Calculated properties

Cs5H4Br (C2/m); r2SCAN+D3(BJ) (remark: doubtful); mean electron effective mass 1.23 electron masses
W2SnS4Se2 (Cm); LDA (remark: doubtful); mean electron effective mass 0.51 electron masses